Simulation summary

1. baddeleyite-type HfO2, complex of a substitutional N impurity at the O site and a substitutional N impurity at the O site, on the O site with 4 Hf neighbours at a mean 2.20 Å and the O site with 4 Hf neighbours at a mean 2.20 Å, net spin 0 μB at charge 0 and 1 μB at charge -1, in a metastable form at charge 0: HISS (remark: one charge is never the lowest (negative U); a lower electronic state was found; such values missed their lab check) vertical optical ionization energy, electron to the conduction band, initial charge state -1 5.86 eV
2. ordered Hf0.5Zr0.5O2 (Pc, monoclinic), complex of H in an interstitial position and the O vacancy, on the O site with 1 Hf + 2 Zr neighbours at a mean 2.11 Å, net spin 1 μB at charge -2 and 0 μB at charge -3: DFT (r2SCAN) (remark: one charge would lose its carrier to a band; such energies were too low in their lab check) vertical optical ionization energy, electron to the conduction band, initial charge state -3 0.79 eV
3. α-quartz SiO2, complex of H in an interstitial position and a substitutional P impurity at the Si site, net spin 1 μB at charge -1 and 0 μB at charge -2, in a metastable form at charge -2: DD-r²SCAN (remark: one charge is never the lowest (negative U); a lower electronic state was found; the pair isn't bound at some charges; such values missed their lab check) vertical optical ionization energy, electron to the conduction band, initial charge state -2 3.90 eV, vertical PL energy, valence band hole captured by the defect at q = -2 6.68 eV
4. 4H-SiC (P63mc), Mg on Si's site next to interstitial C, on the quasi-cubic site of Si, net spin 1 μB at charge -1 and 0 μB at charge -2: DFT (r2SCAN) (remark: such energies were too low in their lab check) vertical optical ionization energy, electron to the conduction band, initial charge state -2 0.94 eV, vertical PL energy, valence band hole captured by the defect at q = -2 1.67 eV, vertical excitation energy from the VBM to the defect level, initial charge state -1 2.59 eV
5. anatase TiO2, substitutional N impurity at the O site, net spin 1 μB at charge +4 and 2 μB at charge +3, in a metastable form at charge +4: hybrid DFT (HSE06) (remark: it has rearranged away from the named sites; one charge is never the lowest (negative U); such energies were too low in their lab check) vertical optical ionization energy, electron to the conduction band, initial charge state +3 3.66 eV
6. bixbyite In2O3 (Ia-3), N on O's site next to a vacancy of In, on the In site with 6 O neighbours at a mean 2.19 Å, net spin 0 μB at charge +2 and 1 μB at charge +1: hybrid DFT (HSE06) (remark: it has rearranged away from the named sites; one charge is never the lowest (negative U); such energies were too low in their lab check) vertical optical ionization energy, electron to the conduction band, initial charge state +1 1.72 eV